Computed values

Formula  System  Method  Remark  Defect segregation energy, E$_{seg}$, from the CoSi bulk to the boundary (negative for attraction) [eV]
diffusion of the Si self-interstitial along the coincidence interface of B20 CoSi(001) with TiN(001)  4:9 lattice match, 0° rotation, strains of -2.4% and -2.4% in TiN  RPBE  the same calculation in r2SCAN missed its lab check; an idealized interface; not relaxed in its magnetic state; the defect's lowest form includes an antisite, and might come apart; the interface was relaxed in a higher electronic state  -4.23